DFT results

Calculations on In<sub>2</sub>TiBr<sub>6</sub> in Fm-3m with r²SCAN+rVV10 yield a crystallographic density D<sub>x</sub> of 4.74 g/cm^3, an energy relative to competing phases of 22 meV per atom and a cohesive energy of 3.21 eV per atom.